Q: What does optB86b-vdW give for a Zn dopant on a Cu site in CuHg2GaTe4 in No. 82 (1 out of 5) (remark: doubtful: it includes the strain energy of another functional's geometry)?
A: The energy of substitution is -0.29 eV.

Q: What does HISS give for the (100) face of BaZnO2 in No. 33 (15.8 Å thick film)?
A: The calculated Eg (direct) is 3.536 eV.

Task: estimate the rVV10+U result for Li2MgCoF6 in No. 146.
Answer: net magnetic moment μ 0.30 Bohr magnetons per atom

Q: What does DFT (LDA) give for a free-standing 2D crystal of PtS2 in No. 186 (4-layer) (remark: doubtful)?
A: The electron affinity is 5.31 eV.

Task: estimate the r2SCAN+rVV10 result for Sb substituting for P (4-fold site) in Sr2MnPt7P3 in F222 (1 in 6).
Answer: D(E) averaged from about 0.4 eV below to about 0.4 eV above EF 0.390 states/eV per atom, spin polarisation of the electronic states near the Fermi level 8.62 %, net magnetic moment of the simulation cell (spin only) 9.645 μB and largest atomic spin magnetic moment 4.369 μB

Q: What does DFT-r2SCAN give for the (10-10) face of TaAgS2 in No. 194 (14.2 Å thick film)?
A: The surface energy σ is 1.06 J/m².

Q: What does LDA (VWN) give for the (100) surface of RuNiCuAl2 in I4mm (5.9 Å film) (remark: doubtful: it includes the strain energy of another functional's geometry)?
A: The surface energy σ is 2.68 J/m².

Task: estimate the DFT-PBEsol result for Fe2Pt4Ni3 in No. 12.
Answer: V/N 12.8 Å³/atom

Task: estimate the DFT-PBEsol result for a Cu dopant on a Ge site (site 2 of 2) in Co2GeSi in No. 146 (1 out of 8) (remark: doubtful).
Answer: energy of substitution 0.91 eV

Q: What does DFT-HSE06 give for the (100) face of AgGaS2 in No. 31 (7.8 Å thick film)?
A: The mean nearest-neighbour distance is 2.280 Å, the film thickness t from the outermost nuclear positions is 6.877 Å and the minimum nearest-neighbour distance is 2.145 Å.

Q: What does DFT-r2SCAN give for neutral N on the Al site in Hf2AlN MAX phase in No. 194 (32-atom host supercell)?
A: The average outward breathing displacement of the defect's nearest neighbours is -0.028 Å and the largest host-atom relaxation distance is 0.223 Å.

Task: estimate the SevenNet-l3i5 (machine-learned potential) result for Co2Pt2Ni3 in No. 160 (remark: without LO-TO splitting).
Answer: highest optical phonon frequency at Γ 313 cm-1

Task: estimate the DFT-PBEsol result for Zn2AgF5 in Cmcm.
Answer: ΘD (elastic) 268.0 K

Q: What does r2SCAN+SOC give for the (11-20) face of Pd2Cu7 in No. 162 (9.0 Å thick film)?
A: The electron work function is 4.66 eV.

Q: What does MACE-MPA-0 (machine-learned potential) give for Sc2As in P4/nmm?
A: The V/N is 19.9 Å³/atom.

Task: estimate the DFT (LDA) result for a neutral As self-interstitial in AgAsO3 in No. 148 (30-atom host supercell).
Answer: calculated width of the largest electronic gap close to EF 1.332 eV and calculated gap between the highest occupied and lowest unoccupied levels 0.000 eV

Q: What does vdW-DF2 give for an As dopant on a S site (next to 4 Bi) in SrBi2S4 in No. 63 (doped with 6.25% arsenic)?
A: The net magnetic moment of the simulation cell (spin only) is 1 μB and the largest atomic spin magnetic moment is 0.604 μB.

Task: estimate the r2SCAN+D3(BJ) result for a free-standing 2D crystal of Hf3Ti2S5Se5 in No. 8 (1-layer slab).
Answer: calculated band gap 0.38 eV

Q: What does DFT-HSE06 give for a Sn dopant on a Sb site (site 4 of 5) in Ga3Al3PSb5 in No. 25 (1 out of 10) (remark: doubtful: it includes the strain energy of another functional's geometry)?
A: The energy of substitution is 1.24 eV.

Task: estimate the PBEsol+DMFT result for the (110) face of Sc2NiIn in No. 123 (4.5 Å thick film).
Answer: calculated band gap 0.00 eV

Q: What does optB88-vdW give for a Sn dopant on a Ge site (9-fold site) in BaPd6Ge4 in No. 187 (1 out of 12)?
A: The D(E) averaged from about 0.4 eV below to about 0.4 eV above EF is 0.442 states/eV per atom.

Q: What does DFT-HSE06 give for the (110) face of Nb3SiN in No. 63 (12.5 Å thick film)?
A: The electron work function is 3.71 eV.

Task: estimate the DFT-HSE06 result for the (010) face of Al3P2Sb in No. 44 (12.1 Å thick film).
Answer: surface energy σ 0.97 J/m²

Task: estimate the DFT-r2SCAN result for a film with its surfaces parallel to the (110) planes of VFe2Pt3 (thickness ≈ 8 Å, indexed as {110} in the underlying tetragonal cell, Mn substituted for the outermost Fe) (remark: doubtful).
Answer: net magnetic moment μ 1.39 Bohr magnetons per atom